DFT results

| crystal | space group | method | electronic DOS in a window of about ±0.4 eV centered on the Fermi energy [states/eV per atom] |
|---|---|---|---|
| Ti2Pd3 | C2/m, monoclinic | mBEEF | 0.725 |